DFT results

amorphous In-Ga-Zn oxide (In:Ga:Zn = 3:1:2), O atom (bonded to 4 In; 3.60 Å from the defect) at interstitial H (charge -1; as H on metal; nearest metals In at 1.9 Å, In at 2.0 Å, Zn at 2.3 Å, Zn at 2.8 Å and In at 3.2 Å)
functional: DFT (r2SCAN)
remark: such values missed their lab check; a learned potential made the glass; usually not the lowest form at this charge
quadrupole coupling C_Q of ¹⁷O: -2.19 MHz
field-gradient asymmetry η: 0.57

amorphous Ga-Zn oxide (Ga:Zn = 2:1), O atom (bonded to 2 Ga and 1 Zn at 1.84 to 1.98 Å), defect-free, quenched sample 7
functional: LAK on r2SCAN geometries
remark: such values missed their lab check; a learned potential made the glass
quadrupole coupling C_Q of ¹⁷O: 3.93 MHz

amorphous mixed oxide of indium, gallium and zinc in the atomic proportions 1:4:1, O atom (bonded to 2 Ga and 1 Zn; 2.66 Å from the defect) at an O vacancy holding one H (charge +1; as H on metal; the missing O was bonded to 1 In, 1 Ga and 1 Zn; nearest metals Ga at 1.9 Å, In at 2.1 Å, Zn at 2.2 Å, Ga at 3.5 Å and Zn at 3.6 Å)
functional: LAK on r2SCAN geometries
remark: such values missed their lab check; a learned potential made the glass
quadrupole coupling C_Q of ¹⁷O: 4.46 MHz

a-Ga-Zn-O (cation ratio Ga:Zn = 5:1), O atom (bonded to 3 Ga at 1.84 to 1.95 Å), non-defective cell, melt-quench realization 5
functional: r2SCAN with semicore states
remark: such values missed their lab check; a learned potential made the glass
quadrupole coupling C_Q of ¹⁷O: 6.07 MHz

amorphous In-Ga-Zn oxide (In:Ga:Zn = 1:1:2), O atom (bonded to 1 In and 3 Zn; 3.78 Å from the defect) at an O vacancy holding one H (charge -1; as H on metal; the missing O was bonded to 1 In and 3 Zn; nearest metals Zn at 1.7 Å, In at 1.8 Å, Zn at 2.2 Å, Zn at 2.5 Å and Zn at 3.5 Å)
functional: HSE06 on r2SCAN geometries
remark: such values missed their lab check; a learned potential made the glass; it may ionize in a larger cell; metals trap two of the electrons, and in HSE06 such forms are almost never as stable as charge +1
quadrupole coupling C_Q of ¹⁷O: 3.02 MHz

amorphous mixed oxide of indium, gallium and zinc in the atomic proportions 3:2:1, O atom (bonded to 1 In and 2 Zn; 2.55 Å from the defect) at interstitial H (charge -1; as a hydroxyl; nearest metals Ga at 2.5 Å, In at 2.6 Å, Zn at 2.6 Å, Zn at 3.0 Å and In at 3.1 Å)
functional: DFT (r2SCAN)
remark: such values missed their lab check; a learned potential made the glass; it may ionize in a larger cell; metals trap two of the electrons, and in HSE06 such forms are almost never as stable as charge +1; includes a lasting rearrangement of the glass
quadrupole coupling C_Q of ¹⁷O: 6.25 MHz
field-gradient asymmetry η: 0.29

amorphous In-Ga-Zn oxide (In:Ga:Zn = 1:3:6), O atom (bonded to 1 Ga and 2 Zn; to 1 Ga and 3 Zn without the defect; 2.73 Å from the defect) at an O vacancy (charge 0; the missing O was bonded to 1 Ga and 3 Zn; nearest metals Ga at 1.6 Å, Zn at 1.7 Å, Zn at 1.8 Å, Zn at 2.7 Å and Zn at 3.0 Å)
functional: DFT (r2SCAN)
remark: such values missed their lab check; a learned potential made the glass
quadrupole coupling C_Q of ¹⁷O: 3.21 MHz
field-gradient asymmetry η: 0.61

a-In-Ga-O (cation ratio In:Ga = 1:1), O atom (bonded to 1 In and 2 Ga; 3.36 Å from the defect) at interstitial H (charge +1; as a hydroxyl; nearest metals Ga at 2.5 Å, In at 2.6 Å, In at 2.9 Å, Ga at 3.1 Å and Ga at 3.2 Å)
functional: DFT (r2SCAN)
remark: such values missed their lab check; a learned potential made the glass
quadrupole coupling C_Q of ¹⁷O: 4.38 MHz
field-gradient asymmetry η: 0.22

amorphous mixed oxide of indium, gallium and zinc in the atomic proportions 3:1:1, O atom (bonded to 1 In, 1 Ga and 1 Zn; 2.67 Å from the defect) at an O vacancy (charge +2; the missing O was bonded to 2 In and 2 Zn; nearest metals In at 2.0 Å, In at 2.2 Å, Zn at 2.6 Å, Zn at 2.9 Å and Zn at 3.1 Å)
functional: HSE06 on r2SCAN geometries
remark: such values missed their lab check; a learned potential made the glass; includes a lasting rearrangement of the glass
quadrupole coupling C_Q of ¹⁷O: 6.06 MHz

amorphous In-Ga-Zn oxide (In:Ga:Zn = 2:3:1), O atom (bonded to 1 In and 2 Ga at 1.85 to 2.10 Å), defect-free, quenched sample 8
functional: r2SCAN with semicore states
remark: such values missed their lab check; a learned potential made the glass
quadrupole coupling C_Q of ¹⁷O: 4.91 MHz

amorphous In-Ga-Zn oxide (In:Ga:Zn = 1:2:1), O atom (of a hydroxyl; neighbours Ga at 1.87 Å (which has 4 O), Zn at 2.02 Å (4 O); H at 0.970 Å; 0.97 Å from the defect) at interstitial H (charge +1; as a hydroxyl; nearest metals Ga at 2.5 Å, Zn at 2.5 Å, Zn at 2.6 Å, In at 2.8 Å and Ga at 3.0 Å)
functional: LAK on r2SCAN geometries
remark: such values missed their lab check; a learned potential made the glass; the sign means little, as η is near 1
quadrupole coupling C_Q of ¹⁷O: -7.25 MHz
field-gradient asymmetry η: 0.93

a-Ga-Zn-O (cation ratio Ga:Zn = 1:2), O atom (bonded to 1 Ga and 3 Zn at 1.84 to 2.09 Å), non-defective cell, melt-quench realization 7
functional: r2SCAN with semicore states
remark: such values missed their lab check; a learned potential made the glass
quadrupole coupling C_Q of ¹⁷O: 3.44 MHz

a-Ga-Zn-O (cation ratio Ga:Zn = 1:1), O atom (bonded to 2 Ga and 1 Zn; 3.22 Å from the defect) at an O vacancy holding two H (charge 0; as two H on metals; the missing O was bonded to 2 Ga and 1 Zn; nearest metals Ga at 1.8 Å, Zn at 2.0 Å, Zn at 3.0 Å, Zn at 3.1 Å and Ga at 3.2 Å)
functional: HSE06 on r2SCAN geometries
remark: such values missed their lab check; a learned potential made the glass; includes a lasting rearrangement of the glass
quadrupole coupling C_Q of ¹⁷O: 4.89 MHz

amorphous In-Zn oxide (In:Zn = 1:2), O atom (bonded to 1 In and 3 Zn; to 1 In and 2 Zn without the defect; 2.84 Å from the defect) at an O vacancy holding two H (charge 0; as two H on metals; the missing O was bonded to 2 In and 1 Zn; nearest metals Zn at 1.8 Å, In at 1.9 Å, In at 2.4 Å, In at 3.1 Å and Zn at 3.6 Å)
functional: DFT (r2SCAN)
remark: such values missed their lab check; a learned potential made the glass
quadrupole coupling C_Q of ¹⁷O: 3.53 MHz
field-gradient asymmetry η: 0.40

amorphous In-Ga-Zn oxide (In:Ga:Zn = 2:1:2), O atom (bonded to 3 In and 1 Ga; 2.68 Å from the defect) at an O vacancy holding one H (charge +1; as H on metal; the missing O was bonded to 2 In and 1 Ga; nearest metals In at 2.0 Å, Ga at 2.0 Å, In at 2.1 Å, Ga at 3.2 Å and Zn at 3.6 Å)
functional: DFT (r2SCAN)
remark: such values missed their lab check; a learned potential made the glass; includes a lasting rearrangement of the glass
quadrupole coupling C_Q of ¹⁷O: 2.44 MHz
field-gradient asymmetry η: 0.30

amorphous In-Zn oxide (In:Zn = 2:1), O atom (bonded to 4 In; 3.57 Å from the defect) at an O vacancy holding one H (charge +1; as H on metal; the missing O was bonded to 4 In; nearest metals In at 1.9 Å, In at 2.4 Å, In at 2.4 Å, In at 2.8 Å and Zn at 3.5 Å)
functional: LAK on r2SCAN geometries
remark: such values missed their lab check; a learned potential made the glass
quadrupole coupling C_Q of ¹⁷O: -1.61 MHz

amorphous mixed oxide of indium, gallium and zinc in the atomic proportions 2:1:3, O atom (bonded to 1 In and 2 Zn at 1.86 to 2.04 Å), non-defective cell, melt-quench realization 3
functional: LAK on r2SCAN geometries
remark: such values missed their lab check; a learned potential made the glass
quadrupole coupling C_Q of ¹⁷O: 4.48 MHz

a-Ga-Zn-O (cation ratio Ga:Zn = 1:5), O atom (bonded to 1 Ga and 3 Zn; 3.18 Å from the defect) at interstitial H (charge -1; as H on metal; nearest metals Zn at 1.6 Å, Zn at 1.7 Å, Ga at 3.3 Å, Zn at 3.4 Å and Zn at 3.5 Å)
functional: DFT (r2SCAN)
remark: such values missed their lab check; a learned potential made the glass; usually not the lowest form at this charge; includes a lasting rearrangement of the glass
quadrupole coupling C_Q of ¹⁷O: 3.15 MHz
field-gradient asymmetry η: 0.86

In2O3 in the amorphous phase, O atom (bonded to 3 In; 3.06 Å from the defect) at an O vacancy (charge +2; the missing O was bonded to 4 In; nearest metals In at 2.5 Å, In at 2.5 Å, In at 2.5 Å, In at 2.7 Å and In at 3.5 Å)
functional: LAK on r2SCAN geometries
remark: such values missed their lab check; a learned potential made the glass
quadrupole coupling C_Q of ¹⁷O: 5.36 MHz

amorphous In-Ga oxide (In:Ga = 1:2), O atom (bonded to 3 Ga; 3.10 Å from the defect) at an O vacancy (charge +2; the missing O was bonded to 1 In and 2 Ga; nearest metals Ga at 2.1 Å, Ga at 2.4 Å, Ga at 2.8 Å, In at 3.2 Å and Ga at 3.4 Å)
functional: DFT (r2SCAN)
remark: such values missed their lab check; a learned potential made the glass; includes a lasting rearrangement of the glass
quadrupole coupling C_Q of ¹⁷O: 6.22 MHz
field-gradient asymmetry η: 0.22

a-In-Zn-O (cation ratio In:Zn = 5:1), O atom (bonded to 3 In and 1 Zn; 3.26 Å from the defect) at an O vacancy (charge 0; the missing O was bonded to 2 In and 2 Zn; nearest metals In at 1.6 Å, Zn at 1.9 Å, In at 2.2 Å, Zn at 2.7 Å and In at 3.8 Å)
functional: HSE06 on r2SCAN geometries
remark: such values missed their lab check; a learned potential made the glass; it may ionize in a larger cell
quadrupole coupling C_Q of ¹⁷O: -2.00 MHz

a-In-Zn-O (cation ratio In:Zn = 1:5), O atom (bonded to 3 Zn; to 1 In and 3 Zn without the defect; 1.69 Å from the defect) at interstitial H (charge -1; as a hydroxyl; nearest metals Zn at 2.5 Å, Zn at 2.6 Å, Zn at 2.6 Å, Zn at 2.7 Å and In at 2.7 Å)
functional: LAK on r2SCAN geometries
remark: such values missed their lab check; a learned potential made the glass; it may ionize in a larger cell; metals trap two of the electrons, and in HSE06 such forms are almost never as stable as charge +1; includes a lasting rearrangement of the glass
quadrupole coupling C_Q of ¹⁷O: 2.34 MHz

a-In-Ga-O (cation ratio In:Ga = 2:1), O atom (bonded to 3 In at 2.10 to 2.19 Å), non-defective cell, melt-quench realization 4
functional: LAK on r2SCAN geometries
remark: such values missed their lab check; a learned potential made the glass
quadrupole coupling C_Q of ¹⁷O: 4.18 MHz

a-In-Ga-O (cation ratio In:Ga = 1:5), O atom (bonded to 3 Ga; 2.68 Å from the defect) at an O vacancy (charge +2; the missing O was bonded to 4 Ga; nearest metals Ga at 2.2 Å, Ga at 2.3 Å, Ga at 3.1 Å, Ga at 3.1 Å and Ga at 3.1 Å)
functional: HSE06 on r2SCAN geometries
remark: such values missed their lab check; a learned potential made the glass; includes a lasting rearrangement of the glass
quadrupole coupling C_Q of ¹⁷O: 5.66 MHz